Simulation summary

With DFT (PBE), we obtain for BaLaFe$_{7}$ (R-3m, rhombohedral) (transition: Curie) an energy of disordered spins above the order of 181 meV per spin, a share of their size that disordered spins keep of 89 % and a change of pressure as the spins disorder of -1.1 GPa.
With r2SCAN meta-GGA, we obtain for KCr2OF5 (P4/mmm) (transition: Néel) an energy of disordered spins above the order of 73 meV per spin, a share of their size that disordered spins keep of 101 % and a change of pressure as the spins disorder of 0.6 GPa.
Calculations on Fe$_{7}$As (I4/mmm, tetragonal) (transition: Curie) with DFT (PBE) yield an energy of disordered spins above the order of 160 meV per spin, a share of their size that disordered spins keep of 88 % and a change of pressure as the spins disorder of -2.7 GPa.
With r2SCAN meta-GGA, we obtain for Mn$_{2}$GeSiTe$_{6}$ (R3, rhombohedral) (transition: Curie) an energy of disordered spins above the order of 67 meV per spin, a share of their size that disordered spins keep of 99 % and a change of pressure as the spins disorder of 0.0 GPa.